PaYN₂Te [I4mm, #107]
functional: r2SCAN
n-type DOS effective mass: 3.3 m0
effective DOS N_c (T = 300 K): 1.5e+20 per cm³
energy separation between the two lowest conduction bands: 0.08 eV
m_h*: 0.45 m0
DOS effective mass m*_DOS (holes): 2.6 m0
effective density of states in the valence band at 300 K: 1e+20 per cm³

Ni₂MnY [R3̄m, #166]
functional: r2SCAN
resistivity–mean free path product along the worst axis: 32.4 ×10⁻¹⁶ Ω m²

Ni₅CaAs₂ [Immm, #71]
functional: r2SCAN
modulus of the arsenic nuclear quadrupole coupling e²Qq/h: 48.4 MHz
frequency of the uppermost As NQR line: 24.4 MHz

MnYSrS₄ [P1̄, #2]
functional: r2SCAN
bulk modulus divided by modulus of rigidity: 1.61
longitudinal acoustic velocity: 4.64 km s⁻¹
shear wave velocity: 2.71 km s⁻¹
mean sound velocity v_m: 3.00 km s⁻¹
θ_D: 313 K
theoretical minimum κ_L: 0.68 W/(m·K)

LaCa₄Sr [P4/mmm, #123]
functional: r2SCAN
N_4d(E_F) of Sr in states/(eV·Sr atom): 0.82
N_3d(E_F) of Ca in states/(eV·Ca atom): 0.55
N_5d(E_F) of La in states/(eV·La atom): 1.07
N_4f(E_F) of La in states/(eV·La atom): 0.13

La₂SbTe [P4/mmm, #123]
functional: r²SCAN+rVV10
mean ε2 over 800–2500 nm (interband only, no Drude term): 2.2

Mg₂La₃Ca₂ [Cmmm, #65]
functional: r2SCAN
crystal density: 3.67 g/cm3

LuCsP₂S₆ [P1̄, #2]
functional: r²SCAN + SOC
VB spin splitting: 0.00 meV
valence-band spin-splitting strength α_v: 0.00 eV Å
spin splitting Δ_CB: 0.00 meV
spin-splitting coefficient α for conduction electrons: 0.00 eV Å

PuLi₈S₆ [R3̄, #148]
functional: r2SCAN
⟨V_Bader⟩(Li): 3.6 Å³
⟨V_Bader⟩(Pu): 18.4 Å³
⟨V_Bader⟩(S): 35.2 Å³

InRuY₃ [Fmmm, #69]
functional: r2SCAN
⟨V_Bader⟩(Y): 18.7 Å³
⟨V_Bader⟩(Ru): 33.2 Å³
⟨V_Bader⟩(In): 38.5 Å³

ZnAg₂Y [Cmcm, #63]
functional: r2SCAN
modulus of rigidity: 19.6 GPa
Young's modulus: 54.3 GPa
Poisson's ratio (μ): 0.38
crystal density: 7.58 g/cm3
bulk modulus: 72.3 GPa
universal elastic anisotropy index: 0.82

CuNiMn₂N [P4/mmm, #123]
functional: r2SCAN
ε_1 at 633 nm: 8.0
absorptive part ε_2 of the complex permittivity for 633 nm light: 15

Ba3WN3 [P63/m]
functional: r²SCAN+rVV10
Ba 5p electron count per atom (filled states): 6.0
mean energy of the filled barium 5p states measured from the Fermi level: -13.90 eV
W 5d electron count per atom (filled states): 4.0
mean energy of the filled tungsten 5d states measured from the Fermi level: -3.84 eV
N 2p electron count per atom (filled states): 4.3
mean energy of the filled nitrogen 2p states measured from the Fermi level: -3.59 eV

Pr3Zn11 [Immm]
functional: r2SCAN
ħω_p: 3.32 eV
rms Fermi velocity ⟨v_F²⟩^(1/2): 4.27 ×10⁵ m/s
ρ_0 × λ: 22.0 ×10⁻¹⁶ Ω m²
smallest intraband plasma frequency: 2.68 eV
ħω_p (max): 4.06 eV
electrical resistivity times electron mean free path (ρ·λ) for transport along the best axis: 15.2 ×10⁻¹⁶ Ω m²

PtRuNb₆ [Pm3̄, #200]
functional: r2SCAN
interband part of Im ε(ω) at a photon energy of 0.5 eV: 108
interband part of Im ε(ω) at a photon energy of 0.75 eV: 81
interband part of Im ε(ω) at a photon energy of 1 eV: 64
interband part of Im ε(ω) at a photon energy of 1.25 eV: 57
interband part of Im ε(ω) at a photon energy of 1.5 eV: 49
interband part of Im ε(ω) at a photon energy of 2 eV: 37

PaCr₂NaO₈ [I4̄m2, #119]
functional: r2SCAN
effective hole mass parallel to the ab plane: 12 m0
c-axis hole mass m_h,c: 46 m0

Rh₂Ba₃H₁₂ [P3̄m1, #164]
functional: r²SCAN + SOC
VB spin splitting: 0.00 meV
valence-band spin-splitting strength α_v: 0.00 eV Å
spin splitting Δ_CB: 0.00 meV
spin-splitting coefficient α for conduction electrons: 0.00 eV Å

BaPa4O10 [R-3m]
functional: HSE06
computed band gap: 0.32 eV

InCrTe2 [P-3m1]
functional: r²SCAN+rVV10
N_5s(E_F) of In in states/(eV·In atom): 0.10
N_5p(E_F) of In in states/(eV·In atom): 0.18
N_3d(E_F) of Cr in states/(eV·Cr atom): 0.45
N_5s(E_F) of Te in states/(eV·Te atom): 0.026
N_5p(E_F) of Te in states/(eV·Te atom): 0.23

PuThP₂ [R3̄m, #166]
functional: r2SCAN
distance between the nearest plutonium and phosphorus atoms: 2.89 angstrom
distance between the nearest thorium and phosphorus atoms: 2.92 angstrom

Rh₂YSi [P6₃/mmc, #194]
functional: r2SCAN
hyperbolic window width: 0.00 eV
mean ε2 over 800–2500 nm (interband only, no Drude term): 47

C₂₆H₂₄Cl₂CoN₈O₁₀S₂ [P1̄, #2]
functional: r²SCAN+rVV10
J_s: 0.047 T

Ir₅Mn [P2/m, #10]
functional: r2SCAN
second-order elastic constant C44: 179 GPa
second-order elastic constant C55: 156 GPa
second-order elastic constant C66: 208 GPa
second-order elastic constant C15: -41.0 GPa
second-order elastic constant C25: 34.7 GPa
second-order elastic constant C35: -10.3 GPa

Sc₂SeO₆ [P321, #150]
functional: r2SCAN
electron effective mass m*: 1.00 m0

Zn₁₂CuPd₃ [P4/mmm, #123]
functional: r2SCAN
interband part of Im ε(ω) at a photon energy of 3 eV: 8.8
interband part of Im ε(ω) at a photon energy of 5 eV: 6.6

Fe₇Sb₁₀O₁₈Cl₈ [P1̄, #2]
functional: r²SCAN+U+rVV10
distance between the nearest iron and oxygen atoms: 1.90 angstrom
distance between the nearest antimony and oxygen atoms: 1.94 angstrom
distance between the nearest iron and chlorine atoms: 2.48 angstrom

Zr5AuIn4 [P4/mmm]
functional: r2SCAN
density of states at the Fermi energy: 0.55 per eV per atom

KGdSiTe4 [P21]
functional: r²SCAN+rVV10
μ_Gd: 7.04 Bohr magnetons

Pb₄AuCa₅ [P4/mmm, #123]
functional: r2SCAN
unscreened intraband plasma energy: 5.83 eV
minimum unscreened ħω_p over polarizations: 2.17 eV
lowest plasmon energy: 11.03 eV
quasi-static Q_LSPR (−ε_1/ε_2) at 633 nm: 1.1
solar-weighted absorptance of an optically thick sample: 30 %
visible light transmission (VLT) through a 10 nm film: 49 %

Hf₄CuN₃ [R3̄m, #166]
functional: r2SCAN
ε_1 at 633 nm: -9.4
absorptive part ε_2 of the complex permittivity for 633 nm light: 17

Eu₂CuS₂O₁₄Te₂ [P1̄, #2]
functional: r²SCAN+U
Te 5s electron count per atom (filled states): 1.4
tellurium 5s band centre (filled states only, valence band top at zero): -8.03 eV
Te 5p electron count per atom (filled states): 1.9
tellurium 5p band centre (filled states only, valence band top at zero): -4.06 eV
S 3p electron count per atom (filled states): 1.2
sulfur 3p band centre (filled states only, valence band top at zero): -6.58 eV

SnMgYb [P6̄2m, #189]
functional: r2SCAN
C_abs/V of a small sphere in water (400–700 nm): 11 μm²/μm³
C_abs/V of a small sphere in water (700–1350 nm): 3.1 μm²/μm³